{"compound": "V_O with added F near the a-Al₂O₃/a-InGaZn₄O₇ interface", "system": "a-InGaZn₄O₇ side of interface 1, d = 2.2 Å", "method": "HSE", "remark": "one site in one model; shallow levels aren't counted", "charge state stable throughout the band gap of amorphous InGaZn₄O₇ [e]": 1}
{"compound": "Hf-on-Zn substitutional defect near the amorphous HfO₂/amorphous InGaZn₄O₇ heterointerface", "system": "a-InGaZn₄O₇ side of interface 1, d = 2.1 Å", "method": "r²SCAN", "remark": "one site in one model; shallow levels aren't counted", "charge state stable throughout the band gap of amorphous InGaZn₄O₇ [e]": 2}